First-principles data

When a 2D sheet of monoclinic MgV2Cl6 (C2/m) (2 monolayers) is calculated with LDA (remark: not the ground state), the CBM effective mass is 1.72 m0. We ran LDA on monoclinic U2SbAsSe2 (P2_1/m) and found that its magnetic moment is 0.79 Bohr magnetons per atom. We ran HSE06 on a (010) film of Mg2NiGa3 (about 8 Å thick (on the ordered crystal's own axes), with In for the outermost Mg) (remark: doubtful) and found that its work function φ is 4.13 eV. We ran rMS-RPBEl on Au substituting for Ni in La4Pt3Ni (Pmm2) (1 in 4) (remark: doubtful: the average over energy may be far from the value at the Fermi level itself, and can even change the other way) and found that its mean density of states in a window of roughly ±0.4 eV centred on EF is 0.745 states/eV per atom.